Q: What does r2SCAN+rVV10 give for the reaction BH3(g) → BH2* + H* (dissociative adsorption) at two bonded surface atoms (bare Si and bare Si) on H/Si(110) surface, H-covered everywhere but the reaction site (surface supercell of 1.25 nm²) (remark: the saddle covers only a later part of the step)?
A: The B-Si distance at the transition state (a bond that the reaction forms) is 2.01 Å, the H-Si distance at the transition state (a bond that the reaction forms) is 1.55 Å, the B-H distance at the transition state (a bond that the reaction breaks) is 1.74 Å and the lower bound on the transition state's imaginary frequency is 344 cm-1.